1. Ta5ReSi2 (No. 115), interstitial O atom (O_{i}): DFT-r2SCAN volume change on inserting one O atom 11.7 Å³, M_tot(host cell + one O atom) − M_tot(host cell) 0.00 μB
2. Rb2Ba22Si8O39 (No. 83), O self-interstitial (O_{i}): DFT-r2SCAN volume change on inserting one O atom -11.6 Å³
3. Ti3Os5Ge2 (No. 166), interstitial O atom (O_{i}): BEEF-vdW (remark: in a cell of 30 atoms) volume change on inserting one O atom 10.3 Å³
4. Sr5CaFe4O12 (Amm2), interstitial O: r2SCAN+U volume change on inserting one O atom 0.4 Å³, M_tot(host cell + one O atom) − M_tot(host cell) 0.76 μB, magnitude of the relaxation volume of a single O interstitial 0.4 Å³